tetragonal TiNbTe (P4/nmm) | a learned potential, on a structure that the potential relaxed and DFT didn't | MLIP-relaxed volume (no DFT relaxation): 21.07 A^3/atom | MLIP formation energy (MLIP-relaxed structure, no DFT relaxation): -0.494 eV per atom | machine-learned force field energy above the hull of competing phases (MLFF-optimised geometry, not optimised by DFT): 75 meV per atom
Mg3SiO2 (P-3m1) | a learned potential, on a structure that the potential relaxed and DFT didn't | MLIP-relaxed volume (no DFT relaxation): 11.82 A^3/atom | MLIP formation energy (MLIP-relaxed structure, no DFT relaxation): -1.960 eV per atom | machine-learned force field energy above the hull of competing phases (MLFF-optimised geometry, not optimised by DFT): 174 meV per atom